First-principles data

One impact of a neutral 25 eV Ar atom on Si(100)-(2×1), with one H on each dimer atom, after adding 5.1 HF per nm² (incident along the normal, aimed at a point 0.1 Å from the highest Si atom, on a line that passes 1.17 Å from H 1.0 Å above the top and 1.29 Å from H 0.5 Å above the top, slab at 0 K) was studied in PBEsol on r2SCAN geometries (remark: not checked against measurements; a longer run might end differently; one trajectory, not a mean), where its lasting energy change (of the relaxed slab and whatever left it, at rest, over the untouched slab and the free projectile) equals 2.61 eV.
The etch step (*N)3SiF + HCl(g) → (*N)2SiClF + *NH (HCl breaking the Si-N back bond) on β-Si$_{3}$N$_{4}$(10$\bar{1}$0) with a mixed termination of 4.5 NH$_{2}$ nm⁻² and 4.5 NH nm⁻² (1.32 nm² cell) was studied in RPBE//r2SCAN+rVV10 (remark: not checked against measurements; a proton is already shared or passed in the adsorbed state), where its adsorption energy before reaction (negative if bound) equals -0.81 eV.
Within HSE06, a carbon atom occupying a bismuth lattice site in tellurobismuthite (Bi$_{2}$Te$_{3}$) (remark: spin-orbit coupling matters here, and is left out; this method missed its lab check) is found to have a transition level above valence band (+1/0) of 0.07 eV.
A C atom (in a molecule with no bond to the surface; bonded to 2 H, N and C; one of 2 alike) of intact adsorbed tetramethylethylenediamine on α-cristobalite SiO$_{2}$(101) slab with single (Q3) silanols at a coverage of 4.9 nm⁻² (coverage 0.61 per nm²) was studied in r2SCAN ΔSCF on r2SCAN+rVV10 geometries (remark: its lab check passed, but had no case like this), where its core-level C 1s binding energy (from the vacuum level of the adsorbate-free surface, calibrated to one measured line) equals 292.00 eV.